First-principles data

Q: What does r2SCAN+rVV10 give for Be_Ge in α-GeSe in Pnma?
A: The Bader charge of the Be atom in charge state 0 is 1.63 e.